DFT results

Mg2Cd6TeSSe6 (space group P1, triclinic) by HSE12 (remark: doubtful: it includes the strain energy of another functional's geometry) -> ΔE_mix vs. Cm MgCd3SSe3 and Cm MgCd3TeSe3 0.897 meV atom⁻¹